amorphous InGaZnO4 of low density (5.24 g/cm³), In atom (bonded to 5 O and 1 H; to 6 O without the defect; 2.19 Å from the defect) at an O vacancy holding two H (charge +2; as one H on metal and a hydroxyl; the missing O was bonded to 2 In and 2 Zn; nearest metals In at 2.0 Å, In at 2.2 Å, Zn at 2.2 Å, Zn at 2.3 Å and Ga at 3.4 Å) / DFT-r2SCAN (remark: such values missed their lab check, which had only other elements; a learned potential made the glass; the sign means little, as η is near 1) / ¹¹⁵In NMR quadrupolar coupling parameter C_Q 258 MHz / electric field gradient asymmetry parameter 0.91